Computed values

With r2SCAN meta-GGA, we obtain for a free-standing (0001) slab, 1.75 nm thick, of MoP [P-6m2] (11 atomic layers thick, Mo-terminated top and bottom, top side covered with 5.5 ordered H adatoms per nm², current in the [11-20] direction at 300 K) (remark: not checked against measurements) a ballistic conductance per width of 11.9 G₀/nm, a ballistic conductance per cross-sectional area of 0.527 ×10¹⁵ S/m², a ratio to the bulk's ballistic conductance per area of 0.879, a ratio to the bulk's conductivity (at the same constant relaxation time) of 0.519 and a ratio to the clean film's ballistic conductance (along the same crystal direction) of 0.952.
Calculations on the gas-phase dissociative electron attachment e⁻ + AsH2Et → AsH2 + C2H5⁻ with ωB97M-V//ωB97X-D3(BJ) (remark: not checked against measurements) yield a thermochemical threshold energy at 0 K of 2.79 eV.
Calculations on the Vac_O–Vac_Zn center in wurtzite ZnO (charge +2, spin 1, about Cs symmetry, nucleus: O with 3 Zn at 2.00 to 2.01 Å, with the most spin, mean of 2 alike) with HSE06 hybrid DFT yield an isotropic ¹⁷O hyperfine coupling a of -26.6 MHz, an axial ¹⁷O hyperfine coupling b (A∥ = a + 2b) of -62.0 MHz, a quadrupole coupling eQVzz/h of ¹⁷O of -13.2 MHz, a field-gradient asymmetry η of 0.01, a net spin on the atom (in its Voronoi cell) of 0.849 electrons and a net s spin on the atom (in its PAW sphere) of 0.013 electrons.
Calculations on CH2C(O)CHCHC(CC)CC* → CH2C(O)CHCC(CC)CC* + H* on Ru(10-11) with r2SCAN+rVV10//rev-vdW-DF2 (remark: not checked against measurements) yield a reaction energy (each species adsorbed separately) of 0.02 eV.
With r2SCAN ΔSCF on r2SCAN+rVV10 geometries, we obtain for an O atom (in C3H7Cl3MoO; bonded to C and Mo) of the adsorbed product of the step O-MoCl4* + iPrOH → O-MoCl3(OiPr)* + HCl (earlier: MoCl5 binds at O-H and loses Cl as HCl) on (101) face of alpha-cristobalite SiO2 carrying 4.9 hydroxyls per square nanometre as single silanols (adsorbed at an areal density of 0.61/nm²) (remark: its lab check passed, but had no case like this; the product may have lower forms) a core-level O 1s binding energy (from the vacuum level of the adsorbate-free surface, calibrated to one measured line) of 537.82 eV, a core-level O 1s binding-energy shift (relative to the substrate's own line) of -0.15 eV, an initial-state part of the O 1s shift (relative to the substrate's own line) of 1.43 eV and a final-state (screening) part of the O 1s shift (relative to the substrate's own line) of -1.58 eV.
Calculations on a surface Co atom (bonded to H and 9 Co; level with the adsorbate-free surface's top heavy atom; one of 2 alike) beside reacted SiHMe3 (split into C3H9Si (on Co) and H (on Co)) on bare Co(0001) (coverage 1.19 per nm²) with PBEsol ΔSCF on r2SCAN+rVV10 geometries (remark: its lab check passed, but had no case like this; its calibration, in a metal, may not carry over; other products may be lower; about the mean of a spin-split line) yield a core-level Co 2p3/2 binding energy (from the Fermi level, calibrated to one measured line) of 778.18 eV.
Calculations on interstitial aluminum diffusion in IrO2 [P42/mnm] with r2SCAN meta-GGA yield a Bader charge of Al (in the lowest state) of 2.55 e, a magnetic moment of Al (in the lowest state) of 0.0 μB, a relaxation volume (in the lowest state) of 13.3 Å³ and a shortest Al-O distance (in the lowest state) of 1.78 Å.
With HSE06 on r2SCAN geometries, we obtain for an O atom (bonded to 1 In and 2 Zn; 3.52 Å from the defect) at an O vacancy holding one H (charge +1; as H on metal; the missing O was bonded to 3 In; nearest metals In at 2.0 Å, In at 2.2 Å, In at 2.2 Å, Ga at 3.0 Å and Zn at 3.1 Å) in In-Ga-Zn oxide (amorphous, 4:2:3 metal atomic ratio) (remark: such values missed their lab check; a learned potential made the glass) a quadrupole coupling C_Q of ¹⁷O of 4.35 MHz.
Calculations on the gas-phase reaction Fe(iPr-amd)2 + NH3 → Fe(NH2)(iPr-amd) + HiPr-amd (iPr-amd: N,N'-diisopropylacetamidinato) with transition-state theory on r2SCAN-D4//PBE0-D3(BJ) (remark: not checked against measurements; the saddle lies below the separated products; the reactants first form a complex; the barrier from the reactants' complex may be much higher) yield a log10 of the rate per molecule in s⁻¹ under 100 Pa of the co-reactant (200 °C) of 1.3, a log10 of the rate per molecule in s⁻¹ under 100 Pa of the co-reactant (300 °C) of 3.0 and a log10 of the rate per molecule in s⁻¹ under 100 Pa of the co-reactant (400 °C) of 3.4.
With r2SCAN meta-GGA, we obtain for an O atom (bonded to 1 Ga and 3 Zn; 3.67 Å from the defect) at an O vacancy (charge +2; the missing O was bonded to 1 In, 1 Ga and 1 Zn; nearest metals Ga at 1.9 Å, In at 2.1 Å, Zn at 2.3 Å, Zn at 3.2 Å and Zn at 3.3 Å) in In-Ga-Zn oxide (amorphous, 1:1:4 metal atomic ratio) (remark: such values missed their lab check; a learned potential made the glass; includes a lasting rearrangement of the glass; the sign means little, as η is near 1) a quadrupole coupling C_Q of ¹⁷O of -2.37 MHz and a field-gradient asymmetry η of 0.96.
Calculations on the surface reaction CH3NH_ads → CH3_ads + NH_ads over Cu(111) with rev-vdW-DF2 yield a C-N distance in the transition state (breaking bond) of 2.09 Å, a magnitude of the transition state's imaginary frequency (rigid slab) of 414 cm-1, a net Bader charge on the adsorbate in the transition state of -0.57 e and a zero-point correction to the forward barrier of -0.11 eV.
With DD-r2SCAN, we obtain for Li_Ga in β-Ga2O3 [C2/m] (on Ga bonded to 4 O at 1.84 Å on average, magnetization 1 μB per cell at charge -1 and 0 μB per cell at charge -2, not the lowest-energy form at charge -2) a transition level above valence band (-1/-2) of 2.62 eV and a transition level below conduction band (-1/-2) of 2.92 eV.